First-principles data

Formula; System; Theory; Result
aqueous [ScCl(H2O)7]²⁺; square antiprismatic, singlet; ωB97M-V/SMD//B3LYP-D4 with no outer waters; "Sc partial atomic charge (IAO) 1.38 e; q_IAO(Cl ligand) -0.58 e; average intrinsic atomic orbital (IAO) charge per coordinated water molecule 0.17 e; most positive H atomic charge (IAO) 0.438 e"
[Sc(H2O)7]³⁺(aq); capped octahedral, singlet; ωB97M-V/SMD//B3LYP-D4 with no outer waters; "Sc partial atomic charge (IAO) 1.55 e; average intrinsic atomic orbital (IAO) charge per coordinated water molecule 0.21 e; most positive H atomic charge (IAO) 0.447 e"